First-principles data

compound	space group	functional	lattice parameter along the a axis [Å]	lattice constant b [Å]	length of lattice vector c [Å]	density [g/cc]	mean NN distance [Å]
ZrNiGeSi	Pmn21	r2SCAN	3.869	5.867	5.294	6.927	2.469